Computed values

Q: What does HSE06 give for KRb3Al4As4O2 [P1]?
A: The K–neighbour distance averaged over the 12 closest atoms is 3.484 Å.